Relaxed structures from a DFT study of Ba on Sn's site in Zn2SnO4 (P4122)

They can include metastable forms and reference structures, such as a clean host or a free molecule. Learned potentials proposed many of the starting structures, and made any amorphous part.

A periodic cell (BaO64Sn15Zn32, charge +3, net moment 1 μB), relaxed in DD-RSH-CAM:
112
Lattice="6.133 6.133 -8.6148 6.133 -6.133 -8.6148 -6.133 6.133 -8.6148" pbc="T T T"
Zn 4.722 6.134 -23.699
O 4.444 3.201 -21.649
O 4.503 6.051 -21.623
O 7.735 3.167 -21.464
Zn 6.06 4.756 -21.496
Zn 4.596 7.647 -20.481
O 2.938 4.533 -19.561
O 6.207 4.526 -19.458
Sn 7.56 3.045 -19.406
O 6.191 1.552 -19.334
O 9.068 1.606 -19.289
O 2.922 7.711 -19.31
Zn 4.596 4.449 -18.279
O 7.731 2.955 -17.357
O 1.809 3.439 -17.408
O 7.709 0.138 -17.331
O 1.525 6.249 -17.295
Sn 3.073 7.481 -17.281
O 1.642 9.026 -17.328
O 10.669 0.098 -17.193
Ba 2.937 0.372 -17.157
Zn 6.178 1.529 -17.189
Sn 9.158 1.485 -17.22
O 4.607 2.802 -17.156
O 4.54 6.132 -17.178
O 1.396 2.47 -16.684
Zn 1.551 4.934 -15.892
Zn 1.42 9.84 -15.617
O 9.33 1.595 -15.182
Sn 4.609 3.062 -15.177
O 3.115 7.74 -15.205
O -0.126 1.528 -15.095
O 6.117 1.648 -15.111
O 6.018 4.535 -15.099
Zn -1.42 6.131 -15.083
Zn 4.775 6.119 -15.082
O -0.042 7.792 -15.135
Sn -1.532 9.178 -15.061
Sn -1.444 3.05 -15.039
O -0.104 4.575 -14.988
O -0.156 10.649 -14.975
O 3.326 1.486 -14.945
O 3.213 4.587 -14.938
Zn 4.871 0.261 -14.666
Zn 1.568 1.546 -13.976
Zn 7.724 1.59 -13.973
Zn 1.521 7.593 -13.905
O 4.592 -2.872 -13.106
Zn 6.17 4.613 -13.079
Sn 9.145 -1.41 -12.989
O -1.577 3.195 -13
O 4.618 3.227 -13.046
O -1.557 6.053 -12.985
O 4.618 6.057 -12.969
O 7.62 -2.884 -12.931
Sn 3.027 -1.454 -12.907
O 1.549 -0.118 -12.863
O 7.612 -0.108 -12.913
Sn -3.018 4.688 -12.921
Zn 0.031 4.719 -12.924
Sn 3.144 4.672 -12.884
O 4.575 -0.148 -12.82
O 1.657 3.196 -12.84
O 7.753 3.244 -12.782
O 1.622 6.001 -12.848
Zn 6.066 -1.446 -12.687
Zn 4.511 7.7 -11.898
Zn 4.605 1.624 -11.818
Zn -1.601 7.684 -11.85
Sn 7.669 -3.076 -10.901
O 2.929 -1.63 -10.882
O 0.175 4.51 -10.878
O 2.993 4.506 -10.856
Zn 1.379 -0.034 -10.764
Zn 7.517 0.024 -10.787
Sn 1.518 3.016 -10.819
O -3.1 4.55 -10.826
Zn 1.396 6.13 -10.77
O -3.386 7.609 -10.845
O 6.188 -4.469 -10.691
O 6.265 -1.621 -10.732
O 2.96 1.549 -10.685
O 0.096 1.577 -10.734
O 6.247 1.643 -10.724
Sn 7.63 3.116 -10.741
O 6.348 4.672 -10.698
Zn -1.378 4.155 -9.87
Zn 4.561 -1.527 -9.681
Zn 4.624 4.572 -9.689
Zn 5.84 -4.62 -8.76
O 1.614 2.912 -8.764
O 1.581 0.079 -8.676
Zn 6.096 1.417 -8.658
O 4.562 0.091 -8.559
Zn -0.007 1.326 -8.649
Sn 3.068 1.431 -8.641
O -1.603 2.772 -8.551
O 4.514 -3.172 -8.494
O 4.539 2.926 -8.506
O -0.992 5.433 -8.125
Zn 1.682 4.6 -7.75
Zn 1.559 -1.551 -7.536
O -0.323 4.741 -7.046
O 3.192 1.562 -6.589
O -0.126 1.647 -6.546
Sn -1.548 3.044 -6.529
O 3.222 -1.616 -6.352
O -3.022 4.482 -6.361
O 3.149 4.544 -6.412
Zn 1.531 1.565 -5.49
O 1.568 -0.133 -4.455
Zn 1.207 0.154 -2.592

A periodic cell (BaO64Sn15Zn32, charge +2, net moment 2 μB), relaxed in DD-RSH-CAM with forces of up to 0.14 eV/Å left:
112
Lattice="6.133 6.133 -8.6148 6.133 -6.133 -8.6148 -6.133 6.133 -8.6148" pbc="T T T"
Zn 4.739 6.133 -23.702
O 4.489 3.195 -21.641
O 4.555 6.058 -21.617
O 7.745 3.174 -21.468
Zn 6.105 4.763 -21.507
O 2.96 4.537 -19.55
O 6.234 4.548 -19.464
O 6.207 1.562 -19.379
Sn 7.569 3.051 -19.404
O 9.046 1.576 -19.266
O 2.948 7.757 -19.312
Zn 4.611 4.519 -18.286
O 7.709 2.943 -17.359
O 1.755 3.46 -17.415
O 7.657 0.091 -17.292
Zn 6.04 1.522 -17.288
O 1.561 6.297 -17.305
Sn 3.103 7.564 -17.285
O 1.668 9.089 -17.334
O 10.659 0.114 -17.191
Sn 9.092 1.451 -17.19
O 4.641 2.938 -17.171
O 4.553 6.204 -17.181
Ba 2.376 0.004 -16.91
O 1.378 2.456 -16.727
Zn 7.668 4.566 -16.163
Zn 1.567 4.955 -15.922
Zn 1.446 9.568 -15.452
O 9.327 1.597 -15.174
Sn 4.589 3.012 -15.202
O 3.105 7.806 -15.207
O -0.112 1.527 -15.1
O 6.094 1.622 -15.143
Sn -1.438 3.049 -15.057
O 6.009 4.51 -15.099
Zn -1.421 6.127 -15.085
Zn 4.774 6.09 -15.102
O 0.041 7.849 -15.131
Sn -1.504 9.2 -15.055
O 9.324 -1.574 -15.012
O 3.296 1.429 -15.02
O -0.095 4.583 -15.002
O -0.095 10.656 -15.003
Zn 4.881 0.127 -14.859
O 3.206 4.575 -14.94
Zn 1.596 1.551 -13.958
Zn 7.683 1.578 -13.993
Zn 1.565 7.554 -13.829
O 4.608 3.196 -13.066
Zn 6.164 4.611 -13.11
O 4.542 -2.939 -13.045
Sn 9.199 -1.408 -12.968
O -1.57 3.2 -13.017
O 4.609 6.03 -12.966
O -1.559 6.053 -12.989
O 7.709 -2.917 -12.928
Sn 3.079 -1.45 -12.895
Zn 6.147 -1.442 -12.909
O 1.585 -0.117 -12.861
O 4.596 -0.135 -12.879
O 7.697 -0.076 -12.887
Sn 3.15 4.637 -12.884
Sn -3.025 4.683 -12.946
Zn 0.027 4.704 -12.921
O 1.656 3.181 -12.82
O 7.734 3.247 -12.8
O 1.628 5.964 -12.826
Zn -1.517 1.528 -11.862
Zn 4.612 1.576 -11.866
Zn 4.493 7.685 -11.898
Zn -1.64 7.668 -11.794
Sn 7.68 -3.077 -10.907
O 2.937 -1.625 -10.872
O 0.173 4.502 -10.881
O 3 4.497 -10.852
O -3.137 4.56 -10.868
O 6.276 -1.612 -10.822
Zn 1.404 -0.024 -10.762
Zn 7.522 0.021 -10.805
Sn 1.521 3.024 -10.786
Sn 7.617 3.123 -10.759
O -3.403 7.586 -10.759
O 6.178 -4.467 -10.734
O 0.113 1.575 -10.723
O 2.973 1.556 -10.673
O 6.248 1.648 -10.731
O 6.358 4.699 -10.655
Zn 1.392 6.114 -10.74
Zn -1.425 4.302 -9.879
Zn 4.599 -1.519 -9.728
Zn 4.615 4.574 -9.674
Zn 5.767 -4.565 -8.849
O 1.601 0.08 -8.666
Zn 6.111 1.425 -8.678
O 1.621 2.915 -8.726
O 4.59 0.093 -8.56
Zn 0.019 1.362 -8.633
Sn 3.086 1.434 -8.636
O -1.288 5.896 -8.572
O 4.474 -3.155 -8.503
O -1.564 2.884 -8.527
O 4.565 2.921 -8.499
Zn 1.523 4.59 -7.574
O 3.24 1.558 -6.583
O -0.12 1.573 -6.538
Sn -1.452 3.07 -6.477
O -0.139 4.586 -6.451
O 3.224 -1.618 -6.369
O -3.015 4.462 -6.349
Zn 1.549 1.563 -5.5
O 1.568 -0.135 -4.47
Zn 1.241 0.164 -2.603

A periodic cell (BaO64Sn15Zn32, charge +1, net moment 1 μB), relaxed in DD-RSH-CAM with forces of up to 0.12 eV/Å left:
112
Lattice="6.133 6.133 -8.6148 6.133 -6.133 -8.6148 -6.133 6.133 -8.6148" pbc="T T T"
Zn 4.735 6.132 -23.702
O 4.493 3.197 -21.646
O 4.56 6.06 -21.61
O 7.739 3.183 -21.459
Zn 6.113 4.761 -21.506
O 2.961 4.54 -19.554
O 6.231 4.55 -19.461
O 6.208 1.558 -19.405
Sn 7.566 3.054 -19.393
O 9.043 1.576 -19.261
O 2.947 7.746 -19.308
Zn 4.61 4.516 -18.281
O 7.712 2.952 -17.363
O 1.798 3.479 -17.43
O 7.668 0.07 -17.305
Zn 5.903 1.387 -17.349
O 1.567 6.296 -17.3
Sn 3.109 7.571 -17.279
O 1.651 9.072 -17.338
O 10.643 0.111 -17.191
Sn 9.07 1.455 -17.181
O 4.644 2.951 -17.166
O 4.553 6.198 -17.184
Ba 2.474 0.137 -16.988
O 1.323 2.544 -16.705
Zn 7.663 4.555 -16.162
Zn 1.575 4.963 -15.905
Zn 1.459 9.645 -15.492
O 9.324 1.598 -15.168
Sn 4.611 2.99 -15.193
O 3.106 7.788 -15.204
O -0.122 1.527 -15.098
O 6.094 1.602 -15.128
Sn -1.438 3.05 -15.062
O 6.018 4.502 -15.082
Zn -1.417 6.131 -15.085
Zn 4.775 6.072 -15.101
O 0.027 7.838 -15.135
Sn -1.504 9.195 -15.062
O 9.329 -1.574 -15.011
Zn 4.907 0.039 -15.038
O 3.285 1.469 -14.994
O -0.097 4.589 -15.001
O -0.106 10.652 -14.996
O 3.217 4.58 -14.937
Zn 1.6 1.55 -13.968
Zn 7.669 1.573 -13.993
Zn 1.563 7.577 -13.842
O 4.607 3.205 -13.052
Zn 6.161 4.608 -13.087
O 4.53 -2.96 -13.029
Sn 9.203 -1.408 -12.969
O -1.567 3.197 -13.021
O 4.606 6.028 -12.955
O -1.56 6.054 -12.994
O 7.721 -2.922 -12.924
Sn 3.09 -1.445 -12.908
Zn 6.147 -1.424 -12.924
O 1.586 -0.117 -12.861
O 4.6 -0.133 -12.941
O 7.71 -0.073 -12.876
Sn 3.145 4.64 -12.888
Sn -3.021 4.678 -12.931
Zn 0.021 4.707 -12.91
O 1.644 3.187 -12.818
O 7.741 3.238 -12.802
O 1.625 5.973 -12.84
Zn -1.517 1.54 -11.851
Zn 4.619 1.555 -11.904
Zn 4.49 7.678 -11.883
Zn -1.639 7.67 -11.808
Sn 7.673 -3.073 -10.912
O 2.941 -1.616 -10.878
O 0.161 4.508 -10.871
O 2.992 4.497 -10.855
O -3.144 4.565 -10.866
O 6.272 -1.612 -10.827
Zn 1.409 -0.026 -10.767
Zn 7.53 0.02 -10.802
Sn 1.507 3.027 -10.784
Sn 7.627 3.122 -10.759
O -3.398 7.6 -10.8
O 6.187 -4.479 -10.713
O 0.119 1.564 -10.726
O 2.975 1.561 -10.682
O 6.25 1.644 -10.739
O 6.336 4.68 -10.694
Zn 1.398 6.111 -10.746
Zn 4.595 -1.527 -9.728
Zn -1.38 4.464 -9.719
Zn 4.609 4.578 -9.681
Zn 5.773 -4.582 -8.819
O 1.604 0.077 -8.666
Zn 6.117 1.427 -8.681
O 1.619 2.907 -8.728
O 4.591 0.092 -8.567
Zn 0.016 1.362 -8.632
Sn 3.089 1.433 -8.643
O 4.473 -3.159 -8.504
O -1.551 2.868 -8.511
O 4.564 2.923 -8.506
O -1.371 5.936 -8.482
Zn 1.503 4.587 -7.571
O 3.235 1.558 -6.588
O -0.118 1.541 -6.53
Sn -1.446 3.047 -6.463
O 3.226 -1.616 -6.362
O -0.068 4.494 -6.365
O -3.004 4.445 -6.345
Zn 1.547 1.56 -5.496
O 1.572 -0.138 -4.467
Zn 1.249 0.15 -2.596

A periodic cell (BaO64Sn15Zn32), relaxed in DD-RSH-CAM with forces of up to 0.36 eV/Å left:
112
Lattice="6.133 6.133 -8.6148 6.133 -6.133 -8.6148 -6.133 6.133 -8.6148" pbc="T T T"
Zn 4.745 6.178 -23.698
O 5.97 4.555 -23.581
O 4.508 3.222 -21.636
O 4.535 6.062 -21.59
O 7.727 3.226 -21.467
Zn 6.097 4.758 -21.5
O 2.957 4.55 -19.479
O 6.218 1.617 -19.382
Sn 7.588 3.088 -19.418
O 6.231 4.577 -19.438
O 9.05 1.613 -19.292
Sn 1.514 3.062 -19.324
O 2.948 7.768 -19.27
Zn 4.599 4.525 -18.266
O 7.759 2.981 -17.359
O 7.708 0.136 -17.288
O 1.488 2.922 -17.33
O 1.566 6.225 -17.287
O 1.599 9.05 -17.325
O 10.691 0.137 -17.18
Ba 3.062 0.479 -17.246
Sn 9.199 1.478 -17.235
Zn 6.186 1.624 -17.219
O 4.568 6.224 -17.182
Sn 3.067 7.544 -17.234
O 4.642 2.92 -17.136
Zn 1.534 4.527 -16.202
Zn 1.421 10.395 -15.947
O 9.351 1.614 -15.177
O 3.187 7.768 -15.198
O -0.083 1.617 -15.086
O 6.136 1.675 -15.095
Sn 4.621 3.066 -15.143
O 6.017 4.562 -15.062
Zn -1.395 6.145 -15.087
Zn 4.757 6.147 -15.083
O -0.102 7.758 -15.133
Sn -1.517 9.206 -15.056
O 3.15 -1.569 -15.014
O 9.3 -1.571 -14.969
O 6.025 -1.541 -15.005
Sn -1.453 3.09 -15.049
O -0.097 4.578 -15.029
O 3.177 4.55 -14.989
O 3.366 1.487 -14.942
Zn 4.965 0.149 -14.784
Zn 1.611 1.57 -14.006
Zn 7.74 1.582 -13.966
Zn 1.537 7.675 -13.996
O 4.502 -2.903 -13.061
O -1.592 3.226 -13
O 4.574 3.248 -13.033
Zn 6.125 4.653 -13.012
Zn 0.037 4.758 -12.967
O -1.563 6.056 -12.986
O 4.567 6.07 -13
Sn 3.053 -1.414 -12.931
Sn 9.178 -1.429 -12.914
O 1.566 -0.077 -12.868
O 7.7 -0.063 -12.853
Sn -3.05 4.719 -12.92
Sn 3.09 4.705 -12.939
O 1.599 6.063 -12.877
O 7.693 -2.885 -12.82
Zn 6.142 -1.481 -12.84
O 4.595 -0.121 -12.845
O 1.627 3.222 -12.832
O 7.766 3.23 -12.792
Zn -1.535 1.542 -11.857
Zn 4.528 7.714 -11.887
Zn 4.606 1.607 -11.849
Zn -1.61 7.702 -11.847
O 2.933 -1.582 -10.886
O 0.163 4.556 -10.885
O 2.967 4.563 -10.884
O -3.365 7.62 -10.918
O 6.131 -4.461 -10.758
O 6.251 -1.573 -10.79
Zn 1.396 0.012 -10.766
Zn 7.509 0.014 -10.77
Sn 1.518 3.074 -10.797
Sn 7.601 3.111 -10.753
O -3.149 4.562 -10.839
O 6.242 4.592 -10.847
Zn 1.389 6.178 -10.769
O 0.103 1.624 -10.72
O 2.956 1.601 -10.668
O 6.237 1.629 -10.711
Zn -1.421 4.266 -9.905
Zn 4.596 -1.524 -9.709
Zn 4.603 4.634 -9.689
O 1.586 0.115 -8.671
O 1.599 2.964 -8.739
Zn 6.081 -4.511 -8.634
O 4.548 0.114 -8.568
Zn 0.011 1.398 -8.617
Zn 6.123 1.398 -8.621
Sn 3.068 1.478 -8.619
O -4.974 6.107 -8.633
O -1.157 6.111 -8.602
O 4.508 -3.154 -8.493
O -1.598 2.918 -8.527
O 4.536 2.965 -8.5
Zn 1.538 -1.522 -7.529
Zn 1.532 4.633 -7.549
O 3.178 1.6 -6.57
O -0.103 1.629 -6.527
Sn -1.466 3.111 -6.484
O 3.2 -1.582 -6.352
Zn 1.528 1.606 -5.389
O 1.539 -0.121 -4.392
Zn 1.174 0.148 -2.451

A periodic cell (BaO64Sn15Zn32), relaxed in DD-RSH-CAM with forces of up to 0.17 eV/Å left:
112
Lattice="6.133 6.133 -8.6148 6.133 -6.133 -8.6148 -6.133 6.133 -8.6148" pbc="T T T"
Zn 4.768 6.157 -23.707
O 6.002 4.54 -23.587
O 4.515 3.224 -21.649
O 4.548 6.064 -21.597
Zn 6.106 4.748 -21.512
O 7.72 3.21 -21.448
O 2.948 4.551 -19.494
Sn 7.567 3.076 -19.402
O 6.221 4.569 -19.44
O 6.188 1.599 -19.336
O 9.034 1.603 -19.283
O 2.948 7.758 -19.277
Zn 4.604 4.555 -18.272
O 1.417 2.977 -17.381
O 7.711 0.124 -17.276
O 7.759 2.966 -17.346
O 1.571 6.219 -17.294
O 1.593 9.026 -17.33
O 10.691 0.123 -17.192
Ba 3.068 1.067 -17.232
Sn 9.201 1.469 -17.232
Zn 6.214 1.568 -17.176
O 4.563 6.22 -17.174
Sn 3.067 7.548 -17.235
O 4.718 2.977 -17.086
Zn 1.53 4.555 -16.196
Zn 1.478 10.467 -16.003
O 9.366 1.602 -15.183
O 3.187 7.758 -15.191
O -0.053 1.599 -15.132
O 6.119 1.631 -15.087
Sn -1.434 3.074 -15.067
Sn 4.681 3.095 -15.077
Zn -1.391 6.136 -15.092
Zn 4.754 6.153 -15.071
O -0.101 7.737 -15.131
Sn -1.493 9.204 -15.072
O 3.172 -1.557 -14.989
O 9.321 -1.571 -14.979
O 6.032 -1.543 -15.007
O -0.087 4.568 -15.028
O 3.186 4.551 -14.974
O 6.052 4.582 -15.022
Zn 4.872 0.117 -14.81
O 3.368 1.562 -14.846
Zn 1.597 1.568 -13.959
Zn 7.749 1.577 -13.972
Zn 1.538 7.678 -13.999
O 4.506 -2.913 -13.054
O -1.587 3.21 -13.021
O 4.59 3.27 -12.992
Zn 0.028 4.748 -12.956
Zn 6.125 4.694 -12.967
O -1.564 6.042 -12.997
O 4.551 6.078 -12.99
O 7.677 -2.862 -12.86
Sn 3.053 -1.436 -12.912
Zn 6.142 -1.439 -12.886
Sn 9.187 -1.422 -12.929
O 1.565 -0.091 -12.856
O 7.715 -0.054 -12.863
Sn -3.053 4.697 -12.938
Sn 3.079 4.709 -12.924
O 1.587 6.064 -12.87
O 4.579 -0.12 -12.849
O 1.618 3.223 -12.819
O 7.761 3.219 -12.798
Zn -1.537 1.546 -11.855
Zn -1.595 7.701 -11.894
Zn 4.518 7.71 -11.881
Zn 4.602 1.598 -11.841
O -3.367 7.695 -11.007
O 2.919 -1.594 -10.87
O 0.132 4.54 -10.88
O -3.171 4.578 -10.862
O 2.946 4.563 -10.874
O 6.147 -4.503 -10.766
Sn 7.585 -3.038 -10.776
O 6.216 -1.55 -10.831
Zn 1.393 0.003 -10.761
Zn 7.513 0.02 -10.783
Sn 1.495 3.071 -10.782
Sn 7.602 3.109 -10.755
O 6.236 4.59 -10.846
Zn 1.366 6.156 -10.76
O 0.102 1.604 -10.722
O 2.948 1.603 -10.667
O 6.24 1.624 -10.715
Zn -1.477 4.334 -9.849
Zn 4.586 -1.523 -9.71
Zn 4.589 4.615 -9.703
Zn 6.053 -4.565 -8.677
O 1.585 0.111 -8.667
O 1.595 2.957 -8.728
O -5.033 5.88 -8.697
O 4.55 0.111 -8.571
Zn 0.004 1.4 -8.616
Zn 6.13 1.4 -8.622
Sn 3.067 1.474 -8.619
O 4.509 -3.166 -8.508
O -1.592 2.893 -8.523
O 4.539 2.957 -8.511
O -1.099 5.879 -8.54
Zn 1.548 -1.524 -7.529
Zn 1.546 4.616 -7.535
O 3.186 1.603 -6.571
O -0.105 1.624 -6.523
Sn -1.467 3.109 -6.482
O 3.215 -1.594 -6.367
Zn 1.532 1.598 -5.397
O 1.555 -0.12 -4.39
Zn 1.262 0.117 -2.429

A periodic cell (BaO64Sn15Zn32, charge -1, net moment 1 μB), relaxed in DD-RSH-CAM with forces of up to 0.10 eV/Å left:
112
Lattice="6.133 6.133 -8.6148 6.133 -6.133 -8.6148 -6.133 6.133 -8.6148" pbc="T T T"
Zn 4.75 6.143 -23.707
O 6.004 4.54 -23.596
O 4.522 3.223 -21.649
O 4.539 6.055 -21.592
Zn 6.11 4.751 -21.531
O 7.709 3.205 -21.447
O 2.935 4.543 -19.486
Sn 7.565 3.078 -19.402
O 6.224 4.575 -19.45
O 6.183 1.603 -19.33
O 9.024 1.6 -19.289
O 2.952 7.732 -19.274
Zn 4.602 4.571 -18.28
O 1.413 2.977 -17.381
O 7.706 0.133 -17.27
Ba 3.129 1.064 -17.273
O 7.768 2.978 -17.345
O 1.568 6.209 -17.286
O 1.585 9.012 -17.342
O 10.629 0.095 -17.168
Sn 9.205 1.476 -17.235
Zn 6.223 1.576 -17.167
O 4.563 6.226 -17.171
Sn 3.058 7.545 -17.228
O 4.794 3.044 -17.068
Zn 1.529 4.536 -16.201
Zn 1.424 10.641 -16.174
O 9.355 1.607 -15.178
O 3.186 7.751 -15.189
O -0.066 1.584 -15.099
O 6.114 1.624 -15.081
Sn -1.431 3.067 -15.073
Sn 4.686 3.097 -15.064
Zn -1.401 6.127 -15.086
Zn 4.744 6.157 -15.068
O -0.109 7.719 -15.128
Sn -1.482 9.201 -15.069
O 3.169 -1.554 -15.002
O 6.037 -1.555 -15.001
O 9.316 -1.583 -14.972
O -0.089 4.563 -15.027
O 3.188 4.553 -14.974
O 6.057 4.594 -14.994
Zn 4.853 0.103 -14.836
O 3.368 1.57 -14.848
Zn 1.601 1.566 -13.975
Zn 7.744 1.564 -13.972
Zn 1.535 7.684 -14.009
O 4.493 -2.917 -13.057
O -1.581 3.208 -13.022
O 4.574 3.266 -12.993
Zn 0.022 4.742 -12.953
O -1.565 6.037 -12.991
O 4.533 6.079 -12.994
O 7.669 -2.864 -12.861
Sn 3.041 -1.44 -12.936
Zn 6.137 -1.437 -12.886
Sn 9.183 -1.438 -12.918
O 1.565 -0.086 -12.856
O 4.571 -0.124 -12.86
O 7.715 -0.067 -12.863
Sn -3.06 4.695 -12.925
Sn 3.071 4.707 -12.922
Zn 6.122 4.714 -12.948
O 1.578 6.064 -12.87
O 1.611 3.222 -12.816
O 7.78 3.193 -12.806
Zn -1.538 1.543 -11.858
Zn 4.601 1.593 -11.85
Zn -1.603 7.701 -11.895
Zn 4.521 7.708 -11.881
O -3.36 7.705 -11.031
O 2.918 -1.595 -10.882
O -3.158 4.524 -10.863
O 0.132 4.54 -10.871
O 6.186 4.493 -10.91
O 2.945 4.564 -10.869
O 6.127 -4.513 -10.78
Sn 7.565 -3.075 -10.776
O 6.211 -1.563 -10.835
Zn 1.399 0.005 -10.765
Zn 7.52 -0.009 -10.771
Sn 1.497 3.073 -10.778
Sn 7.593 3.069 -10.769
Zn 1.371 6.157 -10.755
O 0.103 1.606 -10.718
O 2.946 1.599 -10.662
O 6.234 1.579 -10.721
Zn -1.476 4.325 -9.84
Zn 4.59 -1.551 -9.706
Zn 4.633 4.621 -9.687
O -5.005 5.926 -8.814
O 1.578 0.107 -8.663
O 1.597 2.955 -8.722
Zn 6.124 -4.721 -8.641
O 4.543 0.097 -8.57
Zn 0.003 1.401 -8.605
Zn 6.128 1.39 -8.622
Sn 3.063 1.465 -8.613
O 4.527 -3.188 -8.507
O -1.592 2.883 -8.523
O 4.538 2.942 -8.506
O -1.058 5.851 -8.504
Zn 1.541 -1.525 -7.516
Zn 1.546 4.621 -7.532
O 3.182 1.599 -6.563
O -0.105 1.622 -6.509
Sn -1.476 3.11 -6.484
O 3.212 -1.591 -6.36
Zn 1.525 1.572 -5.348
O 1.552 -0.125 -4.312
Zn 1.235 0.035 -2.238

A periodic cell (BaO64Sn15Zn32, charge -2), relaxed in DD-RSH-CAM with forces of up to 0.14 eV/Å left:
112
Lattice="6.133 6.133 -8.6148 6.133 -6.133 -8.6148 -6.133 6.133 -8.6148" pbc="T T T"
Zn 4.744 6.15 -23.71
O 6 4.543 -23.598
O 4.521 3.224 -21.653
O 4.543 6.057 -21.59
Zn 6.114 4.748 -21.532
O 7.704 3.208 -21.442
O 2.936 4.548 -19.486
O 6.221 4.577 -19.451
O 6.194 1.592 -19.363
Sn 7.559 3.076 -19.395
O 9.034 1.612 -19.292
O 2.952 7.727 -19.276
Zn 4.604 4.553 -18.271
O 1.327 3.038 -17.397
O 7.765 0.118 -17.295
O 7.752 2.965 -17.35
O 1.569 6.221 -17.286
O 1.582 9.005 -17.341
O 10.631 0.118 -17.17
Ba 3.061 1.106 -17.233
Zn 6.148 1.417 -17.204
Sn 9.198 1.496 -17.232
O 4.562 6.221 -17.18
Sn 3.066 7.552 -17.233
O 4.804 3.037 -17.067
Zn 1.527 4.555 -16.194
Zn 1.431 10.639 -16.176
Zn 7.672 4.586 -16.139
O 9.363 1.611 -15.173
O 3.18 7.727 -15.191
O -0.061 1.591 -15.102
O 6.132 1.618 -15.064
Sn -1.426 3.075 -15.071
Sn 4.706 3.071 -15.068
Zn -1.408 6.136 -15.081
Zn 4.741 6.132 -15.079
O -0.113 7.729 -15.126
Sn -1.492 9.208 -15.074
O 9.309 -1.577 -14.974
Zn 4.876 0.031 -15.003
O 3.195 4.549 -14.981
O -0.09 4.577 -15.014
O 6.065 4.584 -14.993
O 3.366 1.584 -14.82
Zn 1.608 1.573 -13.97
Zn 7.744 1.569 -13.968
Zn 1.535 7.687 -14.001
O 4.474 -2.936 -13.051
O -1.572 3.208 -13.023
O 4.587 3.266 -12.995
Zn 6.127 4.716 -12.952
O -1.564 6.047 -12.99
O 4.536 6.074 -12.996
O 7.679 -2.868 -12.853
Sn 3.046 -1.439 -12.948
Zn 6.137 -1.418 -12.899
Sn 9.184 -1.437 -12.919
O 1.564 -0.086 -12.861
O 4.57 -0.129 -12.924
O 7.729 -0.06 -12.855
Sn -3.047 4.694 -12.904
Zn 0.018 4.748 -12.934
Sn 3.082 4.696 -12.934
O 1.589 6.057 -12.875
O 1.611 3.226 -12.811
O 7.791 3.197 -12.799
Zn 4.611 1.572 -11.894
Zn -1.609 7.705 -11.879
Zn 4.52 7.702 -11.882
Zn -1.535 1.555 -11.849
O -3.367 7.716 -11.028
O 2.919 -1.587 -10.886
O 6.201 -1.55 -10.858
O -3.149 4.529 -10.852
O 0.131 4.544 -10.868
O 6.189 4.494 -10.919
O 2.955 4.556 -10.877
O 6.131 -4.517 -10.786
Sn 7.559 -3.065 -10.779
Zn 1.406 0.002 -10.77
Zn 7.523 -0.001 -10.772
Sn 1.49 3.075 -10.776
Sn 7.608 3.081 -10.764
Zn 1.388 6.15 -10.756
O 0.112 1.596 -10.724
O 2.954 1.6 -10.67
O 6.237 1.589 -10.731
Zn 4.593 -1.548 -9.711
Zn -1.433 4.507 -9.675
Zn 4.646 4.639 -9.686
O -5.044 5.905 -8.821
O 1.586 0.104 -8.664
O 1.594 2.948 -8.726
Zn 6.114 -4.716 -8.649
O 4.546 0.103 -8.573
Zn 0.002 1.4 -8.609
Zn 6.129 1.4 -8.626
Sn 3.066 1.469 -8.618
O 4.512 -3.169 -8.501
O -1.583 2.873 -8.51
O 4.538 2.949 -8.51
O -1.093 5.906 -8.415
Zn 1.486 4.638 -7.551
O 3.178 1.6 -6.566
O -0.105 1.59 -6.505
Sn -1.476 3.081 -6.472
O 3.214 -1.588 -6.35
O -2.986 4.529 -6.385
O -0.057 4.494 -6.317
Zn 1.521 1.573 -5.342
O 1.561 -0.128 -4.312
Zn 1.258 0.031 -2.233
